Simulation summary

Compound; Symmetry; System; Method; Mean density of states in a window of roughly ±0.4 eV centred on E_F [states/eV per atom]
BaTaRuAs2; I-4m2; Si substituting for As, 1 in 10; HSE06 hybrid DFT; 0.332
Ta4NbMo2C7; Cm; neutral Mo-on-Ta antisite (site 3 of 4), 42-atom cell; r2SCAN meta-GGA; 0.354